Crystal & Space group & Functional & Remark & Formation energy [eV/atom] & experiment \\
\hline
Ta2O5 & I4/mmm & PBEsol & doubtful: it includes the strain energy of another functional's geometry & -2.7 & Ta2O5 (phase not stated): formation enthalpy -2050 kJ/mol, or -3.04 eV/atom (293 K) \\